First-principles data

| Compound | Symmetry | System | Theory | Remark | Mean high-frequency relative permittivity | Directionally averaged long-wavelength refractive index |
|---|---|---|---|---|---|---|
| Ga4AlP4As | Imm2 | +0.8% biaxial strain in the (010) plane | PBEsol | doubtful | 10.70 | 3.272 |
| LaBiO2Se | I4mm, No. 107 | - | r²SCAN | doubtful: two programs disagree under PBEsol | 7.629 | 2.762 |
| CsBaSb | P4/nmm, No. 129 | - | HLE16 | - | 4.777 | 2.186 |
| CsK2Cu3As2 | R-3m, No. 166 | - | EV93 | doubtful | 7.158 | 2.675 |